Computed values

[LC-ωPBE-D3(BJ)/SMD//B3LYP-D4 with no outer waters] ligand substitution [Cd(H2O)7]²⁺ + C3H4N2 ⇄ [Cd(C3H4N2)(H2O)5]²⁺ + 2 H2O in aqueous medium, ligand, in any protonation state: pyrazole (remark: the same calculation in ωB97M-V/SMD missed its lab check; the method's mean absolute error on like measurements is 8.8 log units): log10 K_assoc at T = 25 °C = 4.4
[r2SCAN-D4/SMD//B3LYP-D4 with 12 explicit outer waters] reaction [Mo(H2O)6]³⁺ + NH3 ⇌ [Mo(NH3)(H2O)5]³⁺ + H2O in aqueous solution (remark: the same calculation in ωB97M-V/SMD missed its lab check; the method's mean absolute error on like measurements is 1.9 log units): log10 K_assoc at T = 25 °C = 7.5
[ωB97M-V/SMD//B3LYP-D4 with 12 explicit outer waters plus a DLPNO-CCSD(T) correction found without them] the aqueous equilibrium [In(H2O)6]³⁺ + CH4N2O ⇌ [In(CH4N2O)(H2O)5]³⁺ + H2O, ligand, in any protonation state: urea (remark: the same calculation in ωB97M-V/SMD missed its lab check; the method's mean absolute error on like measurements is 2.3 log units): log10 K_assoc at T = 25 °C = 0.6
[LC-ωPBE-D3(BJ)/SMD//B3LYP-D4 with no outer waters] reaction [Fe(NH3)5(H2O)]³⁺ + NH3 ⇌ [Fe(NH3)6]³⁺ + H2O in aqueous solution (remark: the same calculation in ωB97M-V/SMD missed its lab check; the method's mean absolute error on like measurements is 8.8 log units): log10 K_assoc at T = 25 °C = 7.5
[r2SCAN-D4/SMD//B3LYP-D4 with no outer waters] aqueous-phase ligand substitution [ZrCl2(H2O)6]²⁺ + Cl⁻ → [ZrCl3(H2O)4]⁺ + 2 H2O (remark: the same calculation in ωB97M-V/SMD missed its lab check; the method's mean absolute error on like measurements is 8.8 log units): log10 K_assoc at T = 25 °C = 10.5
[ωB97M-V/SMD//B3LYP-D4 with 12 explicit outer waters] aqueous complexation equilibrium Ag(H2O)4⁺ + NH2OH = Ag(NH2OH)(H2O)2⁺ + 2 H2O, ligand, in any protonation state: hydroxylamine (remark: this method missed its lab check; the method's mean absolute error on like measurements is 1.8 log units): log10 K_assoc at T = 25 °C = 0.8, standard Gibbs free energy change for the reaction at 25 °C = -4.5 kJ mol⁻¹
[PBE0-D3(BJ)/SMD//B3LYP-D4 with no outer waters] [MnF2(H2O)4] + F⁻ = [MnF3(H2O)3]⁻ + H2O in water (remark: the same calculation in ωB97M-V/SMD missed its lab check; the method's mean absolute error on like measurements is 8.8 log units): log10 K_assoc at T = 25 °C = 8.7
[ωB97M-V/SMD//B3LYP-D4 with 12 explicit outer waters] reaction [Au(H2O)2]⁺ + C6H4N3⁻ ⇌ [Au(C6H4N3)(H2O)] + H2O in water, ligand, in any protonation state: benzotriazole (remark: this method missed its lab check; the method's mean absolute error on like measurements is 1.8 log units): log10 K_assoc at T = 25 °C = 13.6, standard Gibbs free energy change for the reaction at 25 °C = -77.6 kJ mol⁻¹
[r2SCAN-D4/SMD//B3LYP-D4 with 12 explicit outer waters] [NiCl2(H2O)4] + Cl⁻ = [NiCl3(H2O)3]⁻ + H2O in water (remark: the same calculation in ωB97M-V/SMD missed its lab check; the method's mean absolute error on like measurements is 1.9 log units): log10 K_assoc at T = 25 °C = -3.4
[r2SCAN-D4/SMD//B3LYP-D4 with 12 explicit outer waters] [Cu(H2O)6]²⁺ + NO3⁻ = [Cu(NO3)(H2O)5]⁺ + H2O (aqueous), ligand, in any protonation state: nitrate (remark: the same calculation in ωB97M-V/SMD missed its lab check; the method's mean absolute error on like measurements is 1.9 log units): log10 K_assoc at T = 25 °C = 1.8
[r2SCAN-D4/SMD//B3LYP-D4 with no outer waters] ligand substitution [Ni(H2O)6]²⁺ + C6H15NO3 ⇄ [Ni(C6H15NO3)(H2O)2]²⁺ + 4 H2O in aqueous medium, ligand, in any protonation state: triethanolamine (remark: the same calculation in ωB97M-V/SMD missed its lab check; the method's mean absolute error on like measurements is 8.8 log units): log10 K_assoc at T = 25 °C = 10.8
[r2SCAN-D4/SMD//B3LYP-D4 with no outer waters] the aqueous equilibrium [HfCl5(H2O)]⁻ + Cl⁻ ⇌ [HfCl6]²⁻ + H2O (remark: the same calculation in ωB97M-V/SMD missed its lab check; the method's mean absolute error on like measurements is 8.8 log units): log10 K_assoc at T = 25 °C = 4.6